Calculated properties

formula & case & method & remark & result \\
\hline
the reaction SiI3CH3* → CH3* + SiI3* on Si-terminated C49-TiSi2(021) (axes a < c < b) & - & optB88-vdW//rev-vdW-DF2 & the same calculation in rev-vdW-DF2 missed its lab check; a lower path, on which other bonds change too, may exist; only an estimate, as no saddle converged & activation energy from the adsorbed reactant 0.67 eV; apparent activation energy relative to the gas-phase reactant 0.01 eV \\
the reaction Rh(cod)(Cp)* → Rh(cod)* + (Cp)* on Rh(111) precovered with 5.1 O per nm² & 1.57 nm² cell, cod: 1,5-cyclooctadiene & RPBE//rev-vdW-DF2 & the saddle is mainly another motion than the bond's breaking; the reactant is unbound in this method, so this means little & activation energy from the adsorbed reactant 0.60 eV \\
surface reaction NbF(ads) → Nb(ads) + F(ads) on Si-terminated NbSi2(10-12) & - & RPBE//rev-vdW-DF2 & the saddle has no imaginary mode on a rigid slab; an earlier saddle may be higher; the top lies below the separated reactants or products & activation energy from the adsorbed reactant 0.89 eV \\
CH3OH_ads → CH2OH_ads + H_ads on aluminum-terminated Al3Ta(110) & - & r2SCAN+rVV10//rev-vdW-DF2 & the same calculation in rev-vdW-DF2 missed its lab check & activation energy from the adsorbed reactant 1.67 eV; apparent activation energy relative to the gas-phase reactant 0.85 eV \\
formation of CHCHCHCHCH(ad) from an adsorbed Cp ligand on (111)-oriented nickel & - & rev-vdW-DF2 & this method missed its lab check & activation energy from the adsorbed reactant 0.90 eV \\
CHC* → CH* + C* on the Mo/N-terminated β-Mo2N(001) surface & - & RPBE//rev-vdW-DF2 & the saddle has no imaginary mode on a rigid slab; a much lower path may exist & activation energy from the adsorbed reactant 1.68 eV \\
reaction cyclo[CH(Si)CHCHCHCH]* → (Cp)* + Si* on Ni-terminated δ-Ni2Si(100) (axes b < a < c) & - & rev-vdW-DF2 & this method missed its lab check & activation energy from the adsorbed reactant 0.67 eV \\
the reaction Al(CH3CH(CH2)CH3)3Cl* → Al(CH3CH(CH2)CH3)3* + Cl* on Al-terminated Al3Ti(110) & - & r2SCAN+rVV10//rev-vdW-DF2 & the same calculation in rev-vdW-DF2 missed its lab check; only an estimate, as no saddle converged & activation energy from the adsorbed reactant 0.54 eV \\
dissociation of adsorbed CH3CHO into adsorbed CH3CO and an adsorbed H atom on Si-terminated IrSi(011) (axes b < a < c) & - & rev-vdW-DF2 & this method missed its lab check & activation energy from the adsorbed reactant 0.55 eV; apparent activation energy relative to the gas-phase reactant -1.12 eV \\
dissociation of adsorbed CH3C(C)C(CH3)O into adsorbed CH3C(C)C(CH2)O and H on Ru(0001) & - & rev-vdW-DF2 & this method missed its lab check & activation energy from the adsorbed reactant 0.55 eV \\
reaction Rh(CH3C(O)CHC(CH2)O)* → Rh* + CH3C(O)CHC(CH2)O* on Si-terminated MnP-type RhSi(011) (axes b < a < c) & - & RPBE//rev-vdW-DF2 & - & activation energy from the adsorbed reactant 1.06 eV \\
the reaction Hf(NH2)I4* → Hf(NH)I4* + H* on Hf/N-terminated HfN(100) & - & rev-vdW-DF2 & this method missed its lab check; the program warned about an electronic state & activation energy from the adsorbed reactant 1.28 eV \\
the reaction Ru(cyclo[CH2CHCHCHCHCH])* → Ru* + cyclo[CH2CHCHCHCHCH]* on Ru/Si-terminated CsCl-type RuSi(110) & - & optB88-vdW//rev-vdW-DF2 & the same calculation in rev-vdW-DF2 missed its lab check; a much lower path may exist; DFT didn't follow the whole path & activation energy from the adsorbed reactant 1.77 eV \\
reaction Al(EtCp)Cl2* → AlCl2* + (EtCp)* on Al/Ir-terminated IrAl(110) & - & optB88-vdW//rev-vdW-DF2 & the same calculation in rev-vdW-DF2 missed its lab check & activation energy from the adsorbed reactant 0.56 eV; apparent activation energy relative to the gas-phase reactant -2.40 eV \\
the reaction SiI2N(CH3)2* → SiIN(CH3)2* + I* on Si-terminated TiSi(210) (axes b < c < a) & - & rev-vdW-DF2 & this method missed its lab check & activation energy from the adsorbed reactant 0.06 eV \\
the reaction Ni(tmeda)(CH3)Cl* → Ni(tmeda)Cl* + CH3* on Al/Ni-terminated NiAl(110) & tmeda: tetramethylethylenediamine & rev-vdW-DF2 & this method missed its lab check; a bond is so stretched that an adsorbate may be little more than its pieces; the saddle has no imaginary mode on a rigid slab & activation energy from the adsorbed reactant 0.14 eV \\
the reaction SiHOH* → OH* + SiH* on Mo(321) & - & RPBE//rev-vdW-DF2 & further bonds break past the saddle & activation energy from the adsorbed reactant 0.32 eV \\
reaction Hacac* → acac* + H* on Al-terminated θ-CuAl2(001) & Hacac: acetylacetone (enol), acac: acetylacetonate & optB88-vdW//rev-vdW-DF2 & the same calculation in rev-vdW-DF2 missed its lab check & activation energy from the adsorbed reactant 0.26 eV; apparent activation energy relative to the gas-phase reactant -1.91 eV \\
reaction Al(EtCp)(CH3)2* → Al(CH3)2* + (EtCp)* on Al-terminated RuAl(100) & - & optB88-vdW//rev-vdW-DF2 & the same calculation in rev-vdW-DF2 missed its lab check & activation energy from the adsorbed reactant 0.42 eV; apparent activation energy relative to the gas-phase reactant -1.41 eV \\
reaction Co(CO)* → Co* + CO* on Co/Si-terminated CoSi(100) precovered with 9.4 SiCl per nm² & lateral cell area: 1.17 nm² & RPBE//rev-vdW-DF2 & the layer rearranges into a higher form than its reference, and a lower one may exist; the barrier may be too high, as the path starts above the reactants' lowest state & activation energy from the adsorbed reactant 1.32 eV; activation energy of the reverse reaction from the separately adsorbed products 0.98 eV \\
reaction Ni(Cp)* → Ni* + (Cp)* on Si-terminated NiSi2(111) & - & optB88-vdW//rev-vdW-DF2 & the same calculation in rev-vdW-DF2 missed its lab check & activation energy from the adsorbed reactant 0.49 eV \\
the reaction Ti(CH3NCH2)(N(CH3)2)Cl2* → Ti(N(CH3)2)Cl2* + CH3NCH2* on Al-terminated γ-TiAl(110) & - & optB88-vdW//rev-vdW-DF2 & the same calculation in rev-vdW-DF2 missed its lab check & activation energy from the adsorbed reactant 0.63 eV \\
reaction C2H6* → 2 CH3* on Si-terminated hexagonal MoSi2(10-11) & - & optB88-vdW//rev-vdW-DF2 & the same calculation in rev-vdW-DF2 missed its lab check; only an estimate, as no saddle converged & activation energy from the adsorbed reactant 2.40 eV; apparent activation energy relative to the gas-phase reactant 2.09 eV \\
surface reaction HF(ads) → F(ads) + H(ads) on Si-terminated CoSi2(111) & - & RPBE//rev-vdW-DF2 & - & activation energy from the adsorbed reactant 0.48 eV; apparent activation energy relative to the gas-phase reactant 0.38 eV \\